Computed values

NbHfGe₂ (P6̄m2), at 5 GPa | LDA | reflectance at 589 nm: 43.65 % | real part of the complex refractive index at 589 nm: 3.380 | absorption index k at 589 nm: 2.192 | real part of the complex refractive index at 193 nm: 1.790 | absorption index k at 193 nm: 1.952
rhombohedral graphite (C) (R-3m) | r2SCAN+rVV10 | reflectance at 589 nm: 27.30 % | real part of the complex refractive index at 589 nm: 2.526 | absorption index k at 589 nm: 1.211 | real part of the complex refractive index at 193 nm: 0.837 | absorption index k at 193 nm: 0.631; vs experiment: C (diamond, Fd-3m): refractive index = 2.42 (at 514.5 nm)
W₅Ta₃ (R32) | PBEsol | reflectance at 589 nm: 63.46 % | real part of the complex refractive index at 193 nm: 2.008 | absorption index k at 193 nm: 2.904
Ga₂InZn₃Rh₈Ti₂ (I4/mmm) | r²SCAN | reflectance at 589 nm: 54.12 % | real part of the complex refractive index at 589 nm: 4.322 | absorption index k at 589 nm: 3.059 | real part of the complex refractive index at 193 nm: 1.354 | absorption index k at 193 nm: 1.861
Cd₃SbBr₃ (Pm3̄m), -1.2% biaxial strain in the (111) plane | r²SCAN | reflectance at 589 nm: 26.33 % | real part of the complex refractive index at 589 nm: 2.861 | absorption index k at 589 nm: 0.792 | real part of the complex refractive index at 193 nm: 1.453 | absorption index k at 193 nm: 1.171
WTi2O6 (P-31m) | PBEsol | reflectance at 589 nm: 4.958 % | real part of the complex refractive index at 589 nm: 1.336 | absorption index k at 589 nm: 0.407 | real part of the complex refractive index at 193 nm: 1.720 | absorption index k at 193 nm: 0.978
A15 trimolybdenum silicide, -3% biaxial strain in the (001) plane | r²SCAN | reflectance at 589 nm: 58.05 % | real part of the complex refractive index at 589 nm: 4.315 | absorption index k at 589 nm: 3.590 | real part of the complex refractive index at 193 nm: 1.783 | absorption index k at 193 nm: 2.655
Sc2CoNiZn2 (Pmna) | r²SCAN | reflectance at 589 nm: 57.03 % | real part of the complex refractive index at 589 nm: 2.881 | absorption index k at 589 nm: 3.429 | real part of the complex refractive index at 193 nm: 1.409 | absorption index k at 193 nm: 1.727